## Al$_{3}$IrCa$_{3}$Si$_{2}$(10$\bar{1}$0) surface (space group P$\bar{6}$2m, no. 189), 17.8 Å thick film
r2SCAN meta-GGA results
mean distance to the closest neighbouring atom: 2.739 Å
slab thickness between the outermost nuclei: 17.03 Å
closest atom–atom distance: 2.625 Å

## AlGaO$_{3}$ (space group Cm, no. 8), V$_{\mathrm{Al}}^{0}$ center (site 3 of 3), vs. pure elements, 30 atoms/cell
DFT-LDA results
remark: doubtful: it includes the strain energy of another functional's geometry
energy of formation: 12.61 eV

## Al$_{3}$Ga$_{4}$Ag(010) surface (space group C2/m, no. 12), 5.8 Å thick film
r2SCAN+SOC results
remark: doubtful: the cells may differ in a second way, such as a distortion that only some of them made, so their differences needn't come from the stated change
WF: 4.33 eV

## Sn$_{2}$InAu$_{2}$Sb (space group R3m, no. 160)
vdW-DF-cx results
average DOS within approximately ±0.4 eV of the Fermi level: 0.417 states/eV per atom

## Ti2MoGe6 (space group C222), (001) surface, 20.1 Å film
rMS-RPBEl results
average DOS within approximately ±0.2 eV of the Fermi level: 0.569 states/eV per atom

## La$_{3}$NPSb(010) surface (space group P2$_{1}$/m, no. 11), 12.9 Å thick film
r2SCAN meta-GGA results
E$_{vac}$ − E$_{VBM}$: 3.07 eV

## W$_{3}$TaGeSi$_{7}$ (space group P4mm, no. 99), Nb$_{\mathrm{W}}$ center (next to 10 Si), 16.7% Nb-doped
DFT-LDA results
average DOS within approximately ±0.4 eV of the Fermi level: 0.239 states/eV per atom

## Al$_{3}$Ni$_{2}$Ta(110) surface (space group P4/mmm, no. 123), 4.0 Å thick film
HISS+SOC results
remark: doubtful: it includes the strain energy of another functional's geometry
γ$_{surf}$: 2.04 J m⁻²

## Hf$_{8}$C$_{4}$N (space group R$\bar{3}$m, no. 166), Zr$_{\mathrm{Hf}}$ center (3-fold site), 1 out of 16
r2SCAN meta-GGA results
substitution energy: 0.04 eV

## LiCs$_{2}$Sb (space group Cmcm, no. 63)
SG4 results
effective mass of electrons: 0.18 m₀

## Pd$_{3}$IrSc$_{4}$ (space group P4/mmm, no. 123), V$_{\mathrm{Sc}}^{0}$ center (next to 8 Pd and 6 Sc), simulation box of 32 atoms
r2SCAN+SOC results
average DOS within approximately ±0.4 eV of the Fermi level: 0.561 states/eV per atom

## AlCuBaSi$_{2}$ (space group I$\bar{4}$m2, no. 119)
vdW-DF3-opt1 results
average DOS within approximately ±0.2 eV of the Fermi level: 0.245 states/eV per atom